| Formula | Symmetry | System | Theory | Result |
|---|---|---|---|---|
| NiIrO4 | Cmmm, #65 | - | r2SCAN+U | DOS at EF with SOC 0.08 per eV per atom |
| V2NiPd6 | Fmmm, #69 | - | r2SCAN with spin–orbit coupling | local orbital moment on V for spin quantisation along the a axis 0.022 μ_B; local orbital moment on Ni for spin quantisation along the a axis 0.048 μ_B |
| diopside-type CaMgGe2O6 | - | europium atom occupying a calcium lattice site (Eu_Ca), in the growth that favours it most | r2SCAN with HSE06 band edges | formation energy in the 0 charge state with the Fermi level at the valence band maximum 0.15 eV |
| MnFeCoGa | Pmmm, #47 | - | r2SCAN with spin–orbit coupling | orbital moment per Mn atom (M ∥ c) 0.019 μ_B; orbital moment per Fe atom (M ∥ c) 0.059 μ_B; orbital moment per Ga atom (M ∥ c) 0.001 μ_B; local orbital moment on Mn for spin quantisation along the a axis 0.013 μ_B; local orbital moment on Fe for spin quantisation along the a axis 0.045 μ_B |